crystal & symmetry & system & method & remark & surface energy σ [J m⁻²] \\
\hline
Co1 Fe1 Ni3(110) surface & I4mm & 6.9 Å film & r2SCAN+rVV10 & - & 2.8 \\
N5 Zr6(110) surface & C2/m & 13.9 Å film & DFT (r2SCAN) & - & 2.3 \\
Cu3 Si2(10$\bar{1}$1) surface & R$\bar{3}$m & 4.6 Å film & vdW-DF-C09 & doubtful: it includes the strain energy of another functional's geometry & 1.6 \\
Al5 Rh4 Ti1(110) surface & P4/mmm & 4.2 Å film & DFT (r2SCAN) & - & 2.0 \\
ZrCd & P4/nmm & (001) surface, 8.9 Å film & DFT (r2SCAN) & - & 2.3 \\
Pd3Bi & Pmma & (100) surface, 7.0 Å film & HSE12 & doubtful: it includes the strain energy of another functional's geometry & 0.9 \\
AuCrTe2 & R-3m & (10-10) surface, 6.8 Å film & DFT (r2SCAN) & - & 0.5 \\
C2 Cr4 P1 Zn1(11$\bar{2}$0) surface & P$\bar{6}$m2 & 4.3 Å film & MACE-MPA-0 (machine-learned potential) & - & 2.1 \\
K2NiF4-type strontium orthotitanate(100) surface & - & 7.7 Å film & rigid-ion Morse (force field) & - & 1.1 \\
Au1 Ca1 Cu1 Ge2(100) surface & I$\bar{4}$m2 & 10.6 Å film & DFT-PBEsol & - & 1.0 \\
Sc3 Zr1(11$\bar{2}$0) surface & P$\bar{6}$m2 & 4.9 Å film & DFT (LDA) & doubtful: it includes the strain energy of another functional's geometry & 1.5 \\
Co1 Ge1 Zr1(001) surface & P4/nmm & 6.4 Å film & TM & doubtful: it includes the strain energy of another functional's geometry & 1.7 \\
Au2 In1 Sn1(11$\bar{2}$0) surface & R3m & 7.9 Å film & HISS & doubtful: it includes the strain energy of another functional's geometry & 0.5 \\
Si2 V3(100) surface & P4/mbm & 12.6 Å film & DFT-PBEsol & - & 2.8 \\
magnesium orthogermanate (Mg$_2$GeO$_4$) & Fddd & (001) facet, 8.1 Å film & hybrid DFT (HSE06) & - & 1.1 \\
Nb1 Rh1(010) surface & P2$_1$/m & 6.8 Å film & DFT-PBEsol & - & 2.5 \\
Ca2CrN3 & P-1 & (100) surface, 4.7 Å film & PET-OMat-S (machine-learned potential) & - & 0.9 \\
triclinic RhBi$_2$(010) surface & - & 12.8 Å film & DFT-PBEsol & - & 0.8 \\
Ag1 Ba1 Pd1 Zn1(11$\bar{2}$0) surface & R3m & 6.7 Å film & DFT-PBEsol & - & 0.8 \\
Ga1 N1 Ti2(11$\bar{2}$0) surface & R3m & 4.4 Å film & DFT-PBEsol & - & 2.3 \\
PtGe2 & Fm-3m & (111) surface, 10.4 Å film & DFT-PBEsol & - & 0.7 \\
Ca5 Ge1 Zn4(110) surface & P4/mmm & 7.6 Å film & DFT (r2SCAN) & - & 0.7 \\
Al1 Ir1 Ta1 Tc1(110) surface & F$\bar{4}$3m & 13.1 Å film & DFT (LDA) & doubtful: it includes the strain energy of another functional's geometry & 3.0 \\
Mn2IrAl & F-43m & (110) surface, 8.3 Å film & DFT (LDA) & doubtful: it includes the strain energy of another functional's geometry & 2.5 \\